DFT results

Calculations on a Ti_W center (next to 4 Ag, 4 Al and 4 Cu) in tetragonal W2Ag2CuAl3 (P4mm, No. 99) (substituted fraction x = 1/8) with DFT (r2SCAN) yield a substitution energy E_sub of -1.5 eV.

With PET-OMat-S (machine-learned potential), we obtain for a B_C center (5-fold site) in monoclinic CaC2-III (substituted fraction x = 1/16) a substitution energy E_sub of 2.1 eV.

With DFT (r2SCAN), we obtain for vanadium replacing Ga in rhombohedral LaGaO3 (R-3c, No. 167) (substituted fraction x = 1/8) a substitution energy E_sub of -1.3 eV.

With PBEsol+D3(BJ), we obtain for Hg substituting for Al (next to 3 Al and 5 Au) in Sr2Au5Al5 (Pmmm) (1 in 10) (remark: doubtful: it includes the strain energy of another functional's geometry) a substitution energy E_sub of 0.5 eV.

With DFT (PBEsol), we obtain for a Ti_Nb center in monoclinic NbVSb4 (Cm, No. 8) (substituted fraction x = 1/6) a substitution energy E_sub of -0.3 eV.

With DFT (r2SCAN), we obtain for a B_Al center (site 2 of 5) in orthorhombic ordered Ga0.375Al0.625P0.625Sb0.375 (Pmm2, No. 25) (substituted fraction x = 1/10) a substitution energy E_sub of 1.9 eV.

Calculations on P substituting for C in Mo3Al2C (P4132) (1 in 4) with MS0 (remark: doubtful: it includes the strain energy of another functional's geometry) yield a substitution energy E_sub of -0.1 eV.

Calculations on a Sb_Te center (site 3 of 4) in trigonal Hg3SeTe2 (P3m1, No. 156) (substituted fraction x = 1/16) with DFT (PBEsol) (remark: doubtful: it includes the strain energy of another functional's geometry) yield a substitution energy E_sub of 0.8 eV.

With hybrid DFT (HSE06), we obtain for a Mo_Ta center in monoclinic ZrTaIr2Si2 (P21/m, No. 11) (substituted fraction x = 1/4) (remark: doubtful: it includes the strain energy of another functional's geometry) a substitution energy E_sub of 0.9 eV.

With hybrid DFT (HSE06), we obtain for a Rb_Ba center in orthorhombic BaPtPdAl2 (Cmme, No. 67) (substituted fraction x = 1/6) (remark: doubtful: it includes the strain energy of another functional's geometry) a substitution energy E_sub of 2.0 eV.

Calculations on an In_Bi center in hexagonal Zr2BiAs (P63/mmc, No. 194) (substituted fraction x = 1/8) with hybrid DFT (HSE06) yield a substitution energy E_sub of 1.3 eV.

Calculations on Ru substituting for Fe (site 1 of 3) in Ti4Fe3Pd (P4/mmm) (1 in 12) with DFT (PBEsol) yield a substitution energy E_sub of -0.6 eV.

Calculations on a P_S center (site 3 of 3) in a sheet of ordered PtS1.5Se0.5 (substituted fraction x = 1/18) with DFT (r2SCAN) yield a substitution energy E_sub of 1.2 eV.

With DFT (r2SCAN), we obtain for a Cl_P center in rhombohedral Rh4SiP (R-3m, No. 166) (substituted fraction x = 1/4) a substitution energy E_sub of 4.5 eV.

Calculations on Si substituting for Ge in Pd7InGe2 (Fmmm) (1 in 6) with DFT (PBEsol) yield a substitution energy E_sub of -0.7 eV.

Calculations on a Sn_As center in rhombohedral Rb5AgAs2 (R-3m, No. 166) (substituted fraction x = 1/8) with DFT (r2SCAN) yield a substitution energy E_sub of 1.5 eV.